Simulation summary

Sc4SbS3 [I4/mmm] | PBEsol | formation energy from the elements: -1.64 eV per atom
AgCuIn2Te4 [I-42m] | MS2 (remark: doubtful: it includes the strain energy of another functional's geometry) | formation energy from the elements: -0.23 eV per atom
Mn2Fe3AlS8 [R-3m] | r2SCAN+rVV10 | formation energy from the elements: -0.88 eV per atom
WIr2Co [P4/mmm] | RPA@r2SCAN | formation energy from the elements: -0.16 eV per atom
Pb2SnZnSe4 [P4/mmm] | r²SCAN | formation energy from the elements: -0.49 eV per atom
Au2Ge [Fm-3m] | SCAN | formation energy from the elements: 0.02 eV per atom
ordered W0.75Mo0.25S2 [P-6m2] | LDA (remark: doubtful: it includes the strain energy of another functional's geometry) | formation energy from the elements: -1.03 eV per atom
IrSn [Pm-3m] | SCAN (remark: doubtful: it includes the strain energy of another functional's geometry) | formation energy from the elements: 0.24 eV per atom
SrPdCoAl5 [Imm2] | r²SCAN | formation energy from the elements: -0.50 eV per atom
SrBiF5 [Immm] | HSE06 | formation energy from the elements: -3.07 eV per atom
Sr2CuInO3S [P4/nmm] | PBEsol | formation energy from the elements: -1.88 eV per atom
Ag2PbSSe2 [Cmc21] | PBEsol | formation energy from the elements: -0.07 eV per atom
HgCdSSe [Cm] | PBEsol | formation energy from the elements: -0.41 eV per atom
Al7PSb6 [I-4m2] | PET-OMat-S (machine-learned potential) | formation energy from the elements: -0.19 eV per atom
Ta4V6GaSi [P-3m1] | MS2 (remark: doubtful: it includes the strain energy of another functional's geometry) | formation energy from the elements: -0.25 eV per atom
nickel(III) sulfide [R-3] | r²SCAN | formation energy from the elements: -0.39 eV per atom
Ag3TlZrS4 [P-43m] | r²SCAN | formation energy from the elements: -0.71 eV per atom
ordered Sn0.25Ge0.75Te [Pmmm] | PBEsol | formation energy from the elements: -0.13 eV per atom
Ba4Pt [Pm-3m] | r2SCAN+rVV10 (remark: doubtful: it includes the strain energy of another functional's geometry) | formation energy from the elements: -0.40 eV per atom
strontium hafnium selenide [I4/mcm] | PBEsol | formation energy from the elements: -1.54 eV per atom
Li2Ti3TaO8 [P4332] | r²SCAN | formation energy from the elements: -2.96 eV per atom
SrCaZnP2 [Cmc21] | PBEsol | formation energy from the elements: -1.01 eV per atom
Ti3Co5Al4 [Pmm2] | PBEsol | formation energy from the elements: -0.43 eV per atom
ordered Sc0.5In0.5N [R-3m] | PET-MAD-S 1.6 (machine-learned potential) | formation energy from the elements: -1.08 eV per atom
FeCo15Ni4 [P4/mmm] | r²SCAN | formation energy from the elements: -0.02 eV per atom
Ti2Ir2Zn [P4/mbm] | r²SCAN | formation energy from the elements: -0.70 eV per atom
NbRu [P4/nmm] | SCAN | formation energy from the elements: -0.09 eV per atom
L21 TiPd2Al | HSE06 | formation energy from the elements: -0.89 eV per atom
Ag3AuIn5Sn3 [Cm] | BEEF-vdW (remark: doubtful: it includes the strain energy of another functional's geometry) | formation energy from the elements: 0.02 eV per atom
Co3NiSe4S4 [C2/m] | RPA@r2SCAN | formation energy from the elements: -0.32 eV per atom
FeTe5 [Cmmm] | PBEsol | formation energy from the elements: 0.08 eV per atom
Mn5Co [Pmmm] | PBEsol | formation energy from the elements: 0.02 eV per atom